DFT results

crystal; symmetry; system; functional; remark; result
low quartz (silica); -; Ge_Si–H_i center, charge 0, spin 1/2, about C1 symmetry, nucleus: O with 1 Si at 1.62 Å and 1 Ge at 1.80 Å, 1.8 Å from the atom with the most spin; r2SCAN on HSE06 geometries; this charge is never the stable one; "¹⁷O quadrupolar coupling constant C_Q -5.12 MHz; atomic spin population (Voronoi partitioning) 0.111 electrons"
InGaZnO4 in the amorphous phase; -; "O atom (bonded to 2 Ga and 1 Zn; 3.50 Å from the defect) at interstitial H (charge -1; as a hydroxyl; nearest metals Zn at 2.3 Å, Ga at 2.4 Å, Zn at 2.6 Å, Ga at 2.7 Å and Zn at 2.7 Å)"; LAK on r2SCAN geometries; "such values missed their lab check; a learned potential made the glass; the structure isn't a minimum in HSE06; it may ionize in a larger cell; metals trap two of the electrons, and in HSE06 such forms are almost never as stable as charge +1; includes a lasting rearrangement of the glass"; ¹⁷O C_Q 4.61 MHz
Ru; P63/mmc; Al-Al pair (Al on Ru's site), 96-site supercell, 5.05 Å apart, on lattice sites 5.06 Å apart, sharing 1 host neighbour; RPBE on rescaled r2SCAN geometries; "the same calculation in r2SCAN missed its lab check on indium's pairs in Cu and Ag; the interaction reaches far, so further shells and periodic images may matter"; E_bind (> 0 attractive, < 0 repulsive) 0.085 eV
surface reaction Al(CH3CH(CH2)CH3)3F(ads) → Al(CH3CH(CH2)CH3)3(ads) + F(ads) on aluminum-terminated γ-TiAl(110); -; -; harmonic transition-state theory on r2SCAN+rVV10//rev-vdW-DF2; "the same calculation in rev-vdW-DF2 missed its lab check on barriers; only an estimate, as no saddle converged; the slab's lower magnetic state isn't used"; "log10 of the forward rate constant in s⁻¹ at 200 °C -0.2; log10 of the forward rate constant in s⁻¹ at 300 °C 2.1; log10 of the forward rate constant in s⁻¹ at 400 °C 3.7; log₁₀(k_−1/s⁻¹), reverse step, per site with θ = 1 for each reacting adsorbate, T = 300 °C 8.0"
bond scission in adsorbed NHNH to give 2 NH* on Ni(111); -; -; optB88-vdW//rev-vdW-DF2; not checked against measurements; reaction energy with each species adsorbed separately -1.82 eV
c-silicon; -; Mg_i center, charge +2; hybrid DFT (HSE06); -; "radial distance R of the 4 nearest Si atoms from Mg 2.49 Å; Mg–Si bond-stretching force constant (4 nearest Si neighbours) 5.3 eV/Å²; magnesium–silicon separation for the 5th to 10th closest neighbouring silicon atoms 2.77 Å; Mg–Si stretching force constant for the 5th to 10th nearest Si atoms 2.1 eV/Å²"
gas-phase dissociative ionization e⁻ + GaMe(OMe)2 → Ga(OMe)2 + CH3⁺ + 2 e⁻; -; -; ωB97M-V//ωB97X-D3(BJ); not checked against measurements; 0 K thermochemical threshold energy 13.00 eV
m-hafnium oxide; -; Si_Hf–H_i center, in its lowest form at each charge; DD-r2SCAN; not checked against measurements; "minimum principal component of the elastic dipole tensor, charge state +1, Fermi level at the valence band maximum (positive for expansion) -4.0 eV; middle eigenvalue of the elastic dipole tensor, charge state +1, E_F at the valence band maximum (positive for lattice expansion) 6.2 eV; largest principal value of the elastic dipole tensor in charge state +1 with the Fermi level at the VBM (positive for lattice expansion) 12.7 eV"